First-principles data

BiBaSbO6 (P312); WC (remark: doubtful: it includes the strain energy of another functional's geometry); E_mix (ref. BaSb2O6 and BaBi2O6, both P-31m) 3.051 meV per atom